Within r2SCAN, As₇Ga₅O₂₅ (P3) is found to have a calculated density of 4.35 g/cm³, a formation energy with respect to competing phases of 53 meV atom⁻¹ and a cohesive energy Ec of 4.36 eV/atom.
Within r2SCAN, Al₃₆AuB₁₁N₄₈ (P1) is found to have a calculated density of 3.50 g/cm³, a formation energy with respect to competing phases of 252 meV atom⁻¹ and a cohesive energy Ec of 5.77 eV/atom.